Computed values

ScZnAl2 (space group P4/mmm), (100) surface | DFT (r2SCAN) | surface formation energy: 1.58 J/m²
rhombohedral nickel manganese fluoride (NiMnF6) (space group R-3, #148), (0001)-oriented surface | r2SCAN+U | surface formation energy: 0.61 J/m²
(10-10)-oriented willemite-type zinc germanate surface | DFT (r2SCAN) | surface formation energy: 1.12 J/m²
(100)-oriented rock-salt thulium phosphide surface | DFT (r2SCAN) | surface formation energy: 0.87 J/m²
monoclinic scandium iridium carbide (Sc3IrC4) (space group C2/m, #12), (111)-oriented surface | DFT (r2SCAN) | surface formation energy: 2.11 J/m²
(110)-oriented cubic intermetallic Ti2WIn surface (space group Fm-3m, #225) | DFT (r2SCAN) | surface formation energy: 2.05 J/m²
(011)-oriented monoclinic GaSi3C3N surface (space group Pm, #6) | DFT (r2SCAN) (remark: may be polar) | surface formation energy: 2.51 J/m²
(111)-oriented tetragonal intermetallic Ti4Os5Al surface (space group P4/mmm, #123) | DFT (r2SCAN) | surface formation energy: 3.22 J/m²